Computed values

LAK on r2SCAN geometries run on In-Ga-O in the amorphous phase (In:Ga at. ratio 3:1), In atom (bonded to 4 O and 1 H; to 5 O without the defect; 1.91 Å from the defect) at an O vacancy holding one H (charge +1; as H on metal; the missing O was bonded to 3 In and 1 Ga; nearest metals In at 2.0 Å, In at 2.1 Å, Ga at 2.1 Å, In at 2.7 Å and Ga at 3.7 Å) (remark: such values missed their lab check, which had only other elements; a learned potential made the glass) finished: ¹¹⁵In NQCC (C_Q) = 133 MHz
r2SCAN meta-GGA run on In-Zn-O in the amorphous phase (In:Zn at. ratio 1:1), In atom (bonded to 5 O; 3.28 Å from the defect) at interstitial H (charge +1; as a hydroxyl; nearest metals Zn at 2.3 Å, Zn at 2.3 Å, Zn at 2.6 Å, Zn at 2.9 Å and In at 3.0 Å) (remark: such values missed their lab check, which had only other elements; a learned potential made the glass) finished: ¹¹⁵In NQCC (C_Q) = -152 MHz, EFG asymmetry parameter η = 0.89
r2SCAN with semicore states run on amorphous multicomponent oxide with In, Ga and Zn cations in a mole ratio of 2:3:1, In atom (bonded to 6 O at 2.09 to 2.36 Å), quenched, defect-free, sample ID 3 (remark: such values missed their lab check, which had only other elements; a learned potential made the glass) finished: ¹¹⁵In NQCC (C_Q) = -104 MHz
r2SCAN with semicore states run on In-Zn-O in the amorphous phase (In:Zn at. ratio 2:1), In atom (bonded to 5 O at 2.08 to 2.29 Å), quenched, defect-free, sample ID 7 (remark: such values missed their lab check, which had only other elements; a learned potential made the glass) finished: ¹¹⁵In NQCC (C_Q) = -156 MHz
r2SCAN with semicore states run on amorphous multicomponent oxide with In, Ga and Zn cations in a mole ratio of 3:2:1, In atom (bonded to 6 O at 2.11 to 2.39 Å), quenched, defect-free, sample ID 4 (remark: such values missed their lab check, which had only other elements; a learned potential made the glass) finished: ¹¹⁵In NQCC (C_Q) = 275 MHz
r2SCAN with semicore states run on amorphous In-Ga oxide (In:Ga = 1:1), In atom (bonded to 5 O at 2.05 to 2.38 Å), defect-free, quenched sample 6 (remark: such values missed their lab check, which had only other elements; a learned potential made the glass) finished: ¹¹⁵In NQCC (C_Q) = -94 MHz
LAK on r2SCAN geometries run on amorphous multicomponent oxide with In, Ga and Zn cations in a mole ratio of 3:1:1, In atom (bonded to 5 O; 3.18 Å from the defect) at an O vacancy with one H 3.9 Å away (charge +1; as H on metal; the missing O was bonded to 1 In and 3 Zn; the metals nearest to the vacant site are Zn at 2.0 Å, Zn at 2.1 Å, Zn at 2.4 Å, In at 2.5 Å and In at 3.0 Å) (remark: such values missed their lab check, which had only other elements; a learned potential made the glass) finished: ¹¹⁵In NQCC (C_Q) = 254 MHz
r2SCAN with semicore states run on In-Zn-O in the amorphous phase (In:Zn at. ratio 1:3), In atom (bonded to 6 O at 2.13 to 2.27 Å), quenched, defect-free, sample ID 6 (remark: such values missed their lab check, which had only other elements; a learned potential made the glass) finished: ¹¹⁵In NQCC (C_Q) = -133 MHz
HSE06 on r2SCAN geometries run on amorphous multicomponent oxide with In, Ga and Zn cations in a mole ratio of 10:1:1, In atom (bonded to 6 O; 3.89 Å from the defect) at interstitial H (charge -1; as a hydroxyl; nearest metals Ga at 2.7 Å, Zn at 2.7 Å, In at 2.8 Å, In at 3.0 Å and In at 3.2 Å) (remark: such values missed their lab check, which had only other elements; a learned potential made the glass; it may ionize in a larger cell; metals trap two of the electrons, and in HSE06 such forms are almost never as stable as charge +1; includes a lasting rearrangement of the glass) finished: ¹¹⁵In NQCC (C_Q) = -258 MHz
r2SCAN meta-GGA run on amorphous multicomponent oxide with In, Ga and Zn cations in a mole ratio of 1:4:1, In atom (bonded to 6 O; 3.53 Å from the defect) at an O vacancy (charge +2; the missing O was bonded to 3 In and 1 Ga; nearest metals In at 2.4 Å, In at 2.5 Å, In at 2.5 Å, Ga at 2.5 Å and Ga at 3.2 Å) (remark: such values missed their lab check, which had only other elements; a learned potential made the glass; includes a lasting rearrangement of the glass; the sign means little, as η is near 1) finished: ¹¹⁵In NQCC (C_Q) = 207 MHz, EFG asymmetry parameter η = 0.97
r2SCAN with semicore states run on In-Zn-O in the amorphous phase (In:Zn at. ratio 1:2), In atom (bonded to 5 O at 2.08 to 2.29 Å), quenched, defect-free, sample ID 7 (remark: such values missed their lab check, which had only other elements; a learned potential made the glass) finished: ¹¹⁵In NQCC (C_Q) = 385 MHz
HSE06 on r2SCAN geometries run on amorphous multicomponent oxide with In, Ga and Zn cations in a mole ratio of 2:1:2, In atom (bonded to 6 O; 2.64 Å from the defect) at interstitial H (charge +1; as a hydroxyl; nearest metals Zn at 2.4 Å, Zn at 2.4 Å, In at 2.5 Å, In at 2.6 Å and Ga at 2.7 Å) (remark: such values missed their lab check, which had only other elements; a learned potential made the glass) finished: ¹¹⁵In NQCC (C_Q) = -75 MHz